a search for surface states (r2SCAN) predicts that BaAu2O4 [No. 88] (remark: may differ on a face or cut of like energy) has a theoretical in-gap extent of unoccupied surface states below the bulk CBM of 0.01 eV, a theoretical intrusion of filled surface bands into the bulk gap of 0.41 eV and a theoretical energy range of the band gap covered by surface states of 0.42 eV.

r2SCAN gives Ti16C8BiAs7 [No. 187] a shear modulus μ of 79 GPa and an elastic modulus (E) of 207 GPa.